Co6HfNbSi6Ti (space group Fmm2, orthorhombic)
functional: HSE06 hybrid DFT
atomic volume: 12.6 Å^3/atom

H8Sn (space group I-4m2, tetragonal), P = 1 GPa
functional: GW (G₀W₀@HSE06)
calculated electronic band gap: 8.77 eV

Ga2LaZn4 (space group Cmmm, orthorhombic)
functional: PET-OMat-S (machine-learned potential)
isotropic shear modulus μ (Hill approximation): 38.39 GPa
E_Hill: 97.12 GPa
νH: 0.265
longitudinal acoustic velocity (polycrystalline average): 4.170 km s⁻¹
aggregate shear-wave velocity VS: 2.359 km s⁻¹
θD^el: 295.0 K

Cl7FeW (space group P1, triclinic)
functional: PET-OMat-S+D3(BJ) (machine-learned potential)
frequency of the lowest Γ-point optical mode (negative values denote imaginary frequencies): 40.30 cm⁻¹

Cu2S5Y2 (space group P42/m, tetragonal)
functional: GGA-PBEsol
volumetric mass density: 4.418 g cm⁻³
average nearest-neighbour interatomic distance: 2.426 Å
a-axis length: 7.391 Å
unit-cell parameter c: 6.402 Å
mean distance between the yttrium site and the 8 closest atoms: 2.837 Å

Pb3Mg3SSe5 (space group P3m1), +1.5% shear strain between [0001] and [1-100]
functional: vdW-DF2
strain energy: 0.481 meV per atom
shear stress τ: 0.409 GPa

Al8Ir3Pt2Rh3 (space group Fmm2, orthorhombic), Fmm2 configuration, 71% heteroatomic pairs
functional: MS1
mean density of states in a window of roughly ±0.4 eV centred on EF: 0.262 states/eV per atom

AlPt4Zn3 (space group I4/mmm, tetragonal)
functional: GGA-PBEsol
C33: 265.9 GPa
C44: 85.20 GPa
νH: 0.326
longitudinal acoustic velocity (polycrystalline average): 4.580 km s⁻¹
aggregate shear-wave velocity VS: 2.328 km s⁻¹
θD^el: 322.2 K

SrPb2SnTe3S (space group Pm)
functional: HSE06 hybrid DFT
average electron effective mass: 0.31 m_0

C7H8Se (space group P21, monoclinic)
functional: rVV10
atomic volume: 10.5 Å^3/atom

Mg4Pt2SrY (space group Amm2, orthorhombic), uniaxial strain ε = -2% along [100]
functional: MACE-MPA-0 (machine-learned potential)
atomic volume: 23.1 Å^3/atom

Tl2LiMnH6 (space group P-3m1), at 4 GPa
functional: DFT-LDA
mean density of states in a window of roughly ±0.2 eV centred on EF: 0.329 states/eV per atom
spin polarization ratio near the Fermi energy: -68.58 %
largest on-site spin moment: 1.371 μB
MAE (positive for easy axis): -0.030 meV per atom
magnetocrystalline anisotropy energy density (positive for an easy axis): -0.509 MJ/m³
orbital magnetic moment of the most magnetic element: 0.006 μB

Br4Pb (space group C2/c, monoclinic), P = 8 GPa
functional: r2SCAN+D3(BJ)
orientationally averaged effective hole mass (harmonic average): 0.426 m_0

CdH12O9Te (space group R3, rhombohedral), with the lattice vectors of MgH12TeO9
functional: PBEsol+D3
calculated electronic band gap: 4.15 eV

AgTi2 (space group Fmmm, orthorhombic)
functional: r2SCAN meta-GGA
mean density of states in a window of roughly ±0.4 eV centred on EF: 0.730 states/eV per atom

AlInO8W2 (space group P-3m1, trigonal)
functional: GGA-PBEsol
remark: doubtful: two programs disagree under PBEsol
k (193 nm): 1.228

MoOs3 (space group Pmmn, orthorhombic)
functional: rev-vdW-DF2
mean density of states in a window of roughly ±0.2 eV centred on EF: 0.795 states/eV per atom

HfO2 (space group Pca21, orthorhombic), strained +2.25% in shear between [010] and [001]
functional: HSE06+BSE
EB of the lowest-lying direct exciton: 0.599 eV
lowest optically allowed excitonic transition energy: 5.745 eV
refractive index at 589 nm including excitonic effects: 2.246
measured: unstrained HfO2 (phase not stated): refractive index = 1.95 (infrared)

UNi2In (space group Fm-3m), +3.6% biaxial strain in the (001) plane
functional: SevenNet-l3i5 (machine-learned potential)
strain energy: 23.09 meV per atom
average in-plane normal stress (+ tensile, − compressive): 5.964 GPa

cubic perovskite CaH3Rb, biaxial ε∥ = +1.6%, (001) plane
functional: TPSS
average electron effective mass: 0.52 m_0

SSe9Ti5 (space group P3m1, trigonal)
functional: rVV10
remark: without LO-TO splitting
highest-frequency Γ mode without LO–TO splitting: 326 cm⁻¹

GeS2Sc2Te2 (space group Pmm2, orthorhombic), P = 0.5 GPa
functional: GGA-PBEsol
remark: doubtful
mean density of states in a window of roughly ±0.4 eV centred on EF: 0.132 states/eV per atom

CO2 (space group P42/mnm, tetragonal), P = 4 GPa
functional: optB88-vdW
isotropic shear modulus μ (Hill approximation): 10.95 GPa
E_Hill: 29.63 GPa
C11: 37.70 GPa
C12: 33.63 GPa
C13: 28.10 GPa
measured: CO2 (solid, Pa-3) at ambient pressure: Young's modulus = 13.12 GPa (80 K)

AgMn3Ni (space group Cm, monoclinic)
functional: rev-vdW-DF2
total magnetic moment per atom: 2.18 μ_B/atom

C4H10F4SiS2 (space group P21/c, monoclinic)
functional: r2SCAN+D3(BJ)
calculated electronic band gap: 5.59 eV

Ag2GeMgSe4 (space group I-42m, tetragonal)
functional: PET-OMat-S (machine-learned potential)
atomic volume: 26.7 Å^3/atom

HfPt7 (space group Fm-3m, cubic)
functional: DFT-LDA
mean density of states in a window of roughly ±0.2 eV centred on EF: 0.971 states/eV per atom

GeLi2Te3 (space group Imm2, orthorhombic)
functional: PET-OMat-S (machine-learned potential)
isotropic shear modulus μ (Hill approximation): 7.15 GPa
E_Hill: 19.38 GPa
νH: 0.354
longitudinal acoustic velocity (polycrystalline average): 2.753 km s⁻¹
aggregate shear-wave velocity VS: 1.308 km s⁻¹
θD^el: 139.4 K

MgNi8 (space group I4/mmm, tetragonal), with the lattice vectors of Ni8Al
functional: MACE-MPA-0 (machine-learned potential)
bulk modulus K: 190 GPa

C5H5NO3S (space group P21/c, monoclinic)
functional: r2SCAN+D3(BJ)
remark: without LO-TO splitting
highest-frequency Γ mode without LO–TO splitting: 3252 cm⁻¹

HLiTe (space group Pmc21, orthorhombic), biaxial ε∥ = +2.25%, (100) plane
functional: BLYP
calculated smallest direct gap: 1.935 eV

BaFe2LaO5 (space group P4/mmm, tetragonal), moments aligned ferromagnetically
functional: HSE06 hybrid DFT
total magnetic moment per atom: 1.00 μ_B/atom